Computed values

Calculations on Ge–Si bond cleavage in Ge(GeH₃)(SiH₃)(OH)-SiH₃ (a cluster model of SiGe) by OH⁻ in aqueous solution (3 added explicit waters, c(etchant) = 1 mol/L, along the associative path) with LC-ωPBE-D3(BJ)/SMD//B3LYP-D4 (remark: this method missed its lab check; no saddle was found, so a constrained structure stands in for it) yield a Gibbs energy of the second transition state relative to the separated reactants (Ge-Si breaks, 25 °C) of 96.0 kJ/mol.
With ωB97M-V/SMD//B3LYP-D4, we obtain for Si–Si bond cleavage by aqueous HF₂⁻ at the (100)-like SiH(OH)-Si edge site of the H-terminated Si10 cage cluster (3 added explicit waters, c(etchant) = 1 mol/L, along the associative path) (remark: this method missed its lab check; the vibrations don't confirm a saddle) a Gibbs energy of the second transition state relative to the separated reactants (Si-Si breaks, 25 °C) of 51.3 kJ/mol.
With LC-ωPBE-D3(BJ)/SMD//B3LYP-D4, we obtain for the aqueous-phase Si–O bond-breaking reaction between H₃PO₄ and SiH₃-OH (3 added explicit waters, c(etchant) = 1 mol/L, along the associative path) (remark: this method missed its lab check; no saddle was found, so a constrained structure stands in for it) a Gibbs energy of the second transition state relative to the separated reactants (Si-O breaks, 25 °C) of 32.5 kJ/mol.
With PBE0-D3(BJ)/SMD//B3LYP-D4, we obtain for rupture of the Si–O linkage of Si(OSiH₃)F₂-OSiH₃ (a molecular model of SiO₂) on attack by HF together with CH3COOH in water (1 M pre-complexed etchant, +3 explicit H2O, associative route) (remark: this method missed its lab check; in ωB97M-V/SMD it lies below a neighboring minimum, so is no barrier from that side) a Gibbs energy of the second transition state relative to the separated reactants (Si-O breaks and H transfer, 25 °C) of 45.0 kJ/mol.
With r²SCAN-D4/SMD//B3LYP-D4, we obtain for the aqueous cleavage of the Si-O bond of SiF3-OB(OH)3⁻ (a cluster model of borosilicate glass) by HF with H3O⁺ (1 M pre-complexed etchant, +3 explicit H2O, associative route) (remark: this method missed its lab check; in ωB97M-V/SMD it lies below a neighboring minimum, so is no barrier from that side) a Gibbs energy of the second transition state relative to the separated reactants (H transfer, 25 °C) of -36.9 kJ/mol.
Calculations on the oxidative attack of peracetic acid on the Si–Ge bond of SiH₂(OH)–GeH₃ (a cluster mimicking SiGe) in aqueous medium (3 more waters included explicitly, 1 mol dm⁻³ etchant, oxidation proceeds stepwise) with r²SCAN-D4/SMD//B3LYP-D4 (remark: this method missed its lab check; in ωB97M-V/SMD it lies below a neighboring minimum, so is no barrier from that side) yield a Gibbs energy of the second transition state relative to the separated reactants (2 H transfers, 25 °C) of 50.7 kJ/mol.
Calculations on the aqueous Si(GeH₃)(OH)₂-GeH₃ + HF reaction (Si–Ge cleavage, SiGe cluster model) (3 added explicit waters, c(etchant) = 1 mol/L, along the associative path) with r²SCAN-D4/SMD//B3LYP-D4 (remark: this method missed its lab check; the vibrations don't confirm a saddle) yield a Gibbs energy of the second transition state relative to the separated reactants (Si-Ge breaks, 25 °C) of 46.5 kJ/mol.
Calculations on the aqueous cleavage of the B-O bond of B(OH)2-OPO(OH)2 (a cluster model of borophosphosilicate glass) by water (helped by H3PO4) (3 further explicit waters, etchant at 1 mol/L, associative path) with PBE0-D3(BJ)/SMD//B3LYP-D4 (remark: this method missed its lab check; in ωB97M-V/SMD it lies below a neighboring minimum, so is no barrier from that side) yield a Gibbs energy of the second transition state relative to the separated reactants (H transfer, 25 °C) of -12.2 kJ/mol.